First-principles data

| Crystal | Symmetry | System | Theory | Ionization energy [eV] |
|---|---|---|---|---|
| (112)-oriented CoScO₃ perovskite surface | - | no spin | r2SCAN | 5.89 |
| AgGaSe2 | P-4m2 | (112) surface | r2SCAN+rVV10 | 5.66 |
| Cd3Al2Si3P8 | Pc | (010) surface | r2SCAN+rVV10 | 5.65 |
| Ba5SrMg2Si4O16 | P2 | (001) surface | r2SCAN | 5.30 |
| (051)-oriented ordered In₀.₃Al₀.₇Sb surface | C222 | - | r2SCAN+rVV10 | 5.01 |
| MgCd2ZnO4 | Imma | (110) surface | r2SCAN | 4.85 |
| (011̄4)-oriented Ca₂MgSn₃Te₆ surface | P3̄m1 | - | r2SCAN+rVV10 | 4.18 |
| (010)-oriented barium magnesium fluoride surface | Cmc2₁ | - | r2SCAN+rVV10 | 8.65 |
| (11̄0)-oriented copper(II) pyrovanadate surface | P1̄ | - | r2SCAN+U | 7.69 |
| (112̄0)-oriented CdInPS surface | R3m | - | r2SCAN+rVV10 | 5.78 |
| Ta2WMo2O14 | R-3m | (0001) surface | r2SCAN+rVV10 | 8.84 |
| Mg3BN3 | P63/mmc | (10-10) surface | r2SCAN+rVV10 | 3.80 |
| (311)-oriented double perovskite strontium aluminum tantalate surface | - | - | r2SCAN | 5.15 |
| La2(CN2)3 | C2/m | (100) surface | r2SCAN | 5.20 |
| (0001)-oriented calcium trifluoromethanesulfonate surface | R3̄ | - | r2SCAN+rVV10 | 8.26 |
| (100)-oriented GeSi₄H₂ surface | Cmcm | - | r2SCAN+D4 | 4.62 |